First-principles data

compound	system	theory	remark	computed E_LUMO − E_HOMO [eV]
ST12 Ge	substitutional rhenium (ReGe) (site 1 of 2), 1/48 substitution	WC	doubtful	0.000
β-InSe	molybdenum dopant on a selenium site (MoSe), 1/16 substitution	DD-PBE0	doubtful: the step to a band edge, which was taken from another method's bands, may not hold here	0.194